| compound | space group | system | functional | remark | result |
|---|---|---|---|---|---|
| ruthenium metal | P6_3/mmc, hexagonal | interstitial-interstitial N–O complex, supercell, N_sites = 96 | RPBE on rescaled r2SCAN geometries | not checked against measurements | binding energy Eb in the most energetically favorable arrangement identified (positive values indicate attraction) 0.020 eV |
| the gas-phase protolysis Rh(CH2CHCHCH2)Cp + HCl → Rh(CH2CHCHCH2)Cl + CpH | - | - | transition-state theory with Eckart tunneling on PW6B95-D3(BJ)//ωB97X-D3(BJ) | the same calculation in ωB97M-V missed its lab check on rates; part of the path wasn't followed, so the barrier may be higher | log10 rate constant (cm3 molecule-1 s-1, 100 °C, high-P limit) -27.5; log10 rate constant (cm3 molecule-1 s-1, 200 °C, high-P limit) -24.5; log10 rate constant (cm3 molecule-1 s-1, 300 °C, high-P limit) -22.4; log10 rate constant (cm3 molecule-1 s-1, 400 °C, high-P limit) -21.0 |
| bare GaN(10-10) surface | - | Cl atom (bonded to Ga of the surface) of reacted SiHCl3 (split into Cl2HSi (on Ga and N) and Cl (on Ga)), 1.01 nm⁻² coverage | r2SCAN+rVV10 | other products may be lower | distance from adsorbate Cl to the bonded surface Ga atom 2.19 Å; vertical position with respect to the top non-H surface atom prior to adsorption 2.1 Å |
| hydroxylated bixbyite In2O3(111), OH_br density = 3.4 nm⁻² (br = bridging) | - | reaction OH* + tBuOH → OtBu* + H2O (surface group's replacement), 1.78 nm² supercell | HSE06-D3(BJ)//r2SCAN+rVV10 | not checked against measurements | ΔE_ads before reaction (negative if bound) -1.34 eV |
| antipolar orthorhombic (Pbca) HfO2 co-doped with 6.25 cat.% Al and 3.12 cat.% Mo | - | stress-free, Hf29Al2MoO64 SQS supercell, one configuration | r2SCAN | not checked against measurements | energy difference from the polar Pca2_1 phase, E − E(Pca2_1) 4.1 meV per formula unit |
| 3C-silicon carbide | F-43m, cubic | W on the Si site, 3C polytype, charge +1, spin 1/2, about D2d symmetry, nucleus: Si with 4 C at 1.88 to 1.89 Å, 6.18 Å from the atom with the most spin, mean of 8 alike | r2SCAN on HSE06 geometries | the isotropic part lacks core polarization | isotropic hyperfine constant a(²⁹Si) -2.41 MHz; ²⁹Si anisotropic HFCC A_aniso (A∥ = A_iso + 2A_aniso) -0.18 MHz |
| GaAlAs2 in the P-4m2 structure with 3.12% substitution of As by Se (6.8×10²⁰ cm⁻³) | - | ordered-alloy model without spin-orbit coupling, periodic arrangement of neutral dopant atoms, undoped bulk r2SCAN cell dimensions | HSE06 on r2SCAN geometries | this method missed its lab check; the sampled k-points may miss some valleys | EF − EV 2.226 eV; increase in the optical gap ΔEg,opt 0.359 eV; electron conductivity effective mass 0.326 m_0; unscreened plasma energy ħω_p 1.70 eV |
| shorted parallel-plate capacitor made of (0001)-oriented WZ AlN and (111)-oriented, titanium-terminated TiN electrodes | - | 8 cation planes thick, rock-salt TiN strained to fit the film, abrupt single-domain model, with 2/3 N added for each outermost cation at its top interface, polarized toward the top interface, planes counted from the interface that the polarization points away from | r2SCAN+rVV10 | not checked against measurements | N(EF) in cation plane 1 0.016 per eV per cation; N(EF) in cation plane 2 0.0010 per eV per cation; N(EF) in cation plane 3 0.00014 per eV per cation; N(EF) in cation plane 4 1.6e-05 per eV per cation; N(EF) in cation plane 5 1.5e-05 per eV per cation; N(EF) in cation plane 6 9.4e-05 per eV per cation |